{"compound": "SrBaPb2S6", "space_group": "I-42m", "system": "at 2 GPa", "method": "DFT-r2SCAN", "remark": "doubtful", "DOS near E_F (about ±0.2 eV) [states/eV per atom]": 0.064}
{"compound": "FeMn2F10", "space_group": "Pc", "method": "PBE+U", "V/N [Å3/atom]": 13.9}
{"compound": "Li2TiWO6", "space_group": "R3", "method": "DFT-PBE", "cell parameter a [Å]": 5.110, "c lattice constant [Å]": 13.71, "mass per unit volume [g/cm3]": 5.486, "mean nearest-neighbour (NN) spacing [Å]": 1.890, "minimum first-shell distance around Li [Å]": 2.053, "longest Li–X distance (X = first-shell neighbor) [Å]": 2.271}
{"compound": "RuCoNiAl6", "space_group": "P3m1", "method": "DFT-PBE", "ΔH_f [eV/atom]": -0.35}
{"compound": "CuInI4", "space_group": "R-3m", "system": "+3% biaxial strain in the (0001) plane", "method": "PBE+D3(BJ)", "strain energy E_s [meV/atom]": 8.337, "direction-averaged in-plane stress σ_ip (positive for tension) [GPa]": 1.295}
{"compound": "Tl2Ga2Se3Te", "space_group": "P3m1", "method": "PBEsol+D3(BJ)", "calculated bandgap [eV]": 0.00}
{"compound": "Zr3Fe2SiP2", "space_group": "Cmcm", "method": "DFT-PBE", "net magnetic moment μ [μB per atom]": 0.01}
{"compound": "TiSn2S6", "space_group": "P-3m1", "system": "-1.6% biaxial strain in the (0001) plane", "method": "vdW-DF", "calculated minimum vertical band gap [eV]": 0.630}
{"compound": "cubic Laves phase Be2Cu", "method": "optB88-vdW", "DOS near E_F (about ±0.2 eV) [states/eV per atom]": 0.157}
{"compound": "Fe2Bi2Pb4O13", "space_group": "Imm2", "method": "DFT-r2SCAN", "calculated gap between occupied and unoccupied bands at the sampled k-points (may overestimate the band gap, reported as 0 below 0.1 eV) [eV]": 0.00}
{"compound": "Nb2Mo2Ge3Si5", "space_group": "Amm2", "method": "DFT-PBEsol", "ΔH_f [eV/atom]": -0.45}
{"compound": "Ba2NbSnO6", "space_group": "I4/m", "method": "MACE-MPA-0 (machine-learned potential)", "bulk elastic modulus [GPa]": 85}
{"compound": "Rb2PdF6", "space_group": "Fm-3m", "method": "DFT (LDA)", "calculated bandgap [eV]": 2.27}
{"compound": "MnLi", "space_group": "Pm-3m", "method": "DFT-PBE", "net magnetic moment μ [μB per atom]": 0.00}
{"compound": "ZrNb5", "space_group": "P2/m", "method": "AM05", "DOS near E_F (about ±0.2 eV) [states/eV per atom]": 1.499}
{"compound": "InGaS2", "space_group": "P-6m2", "system": "+2% biaxial strain in the (0001) plane, other dimensions held", "method": "PBE+rVV10L", "harmonic average of the effective mass of holes over crystal directions [m_e]": 0.310}
{"compound": "WMo2", "space_group": "Fmmm", "method": "PET-OMat-S (machine-learned potential)", "V/N [Å3/atom]": 15.9}
{"compound": "LiAlF4 (lithium tetrafluoroaluminate)", "space_group": "P-43m", "method": "DFT-PBEsol", "ΔH_f [eV/atom]": -3.26}
{"compound": "Zr3Ag3Cd2", "space_group": "Pmm2", "method": "DFT-PBEsol", "V/N [Å3/atom]": 19.5}
{"compound": "Ge2As2STe4", "space_group": "R3m", "method": "rev-vdW-DF2", "V/N [Å3/atom]": 26.7}
{"compound": "ErNi9Ge2", "space_group": "I41/amd", "method": "DFT-PBE", "ΔH_f [eV/atom]": -0.34}
{"compound": "Nb4V2C3N3", "space_group": "P3m1", "method": "r2SCAN+rVV10+SOC", "DOS near E_F (about ±0.4 eV) [states/eV per atom]": 0.487}
{"compound": "Cd2HgSSe2", "space_group": "I-4m2", "method": "revPBE+D3(BJ)", "remark": "without LO-TO splitting", "highest phonon wavenumber at q = 0 (without LO–TO splitting) [cm⁻¹]": 258}
{"compound": "zinc blende SnGe", "method": "r2SCAN+rVV10", "V/N [Å3/atom]": 28.5}